Simulation summary

HSE06 ΔSCF on r²SCAN+rVV10 geometries gives a surface Hf atom (bonded to 6 O, and to N of the adsorbate; 3.0 Å below the adsorbate-free surface's top heavy atom) beside the adsorbed product of the step O-H* + Hf(NMe2)4 → O-Hf(NMe2)3* + HNMe2 on amorphous HfO2 with 6.7 OH groups/nm² (0.84 nm⁻² coverage) (remark: its lab check passed, but had no case like this; one small patch, and a learned potential made the glass; the product may have lower forms; less sure for a transition metal in a compound) a XPS chemical shift of Hf 4f7/2 from the substrate component of 0.56 eV.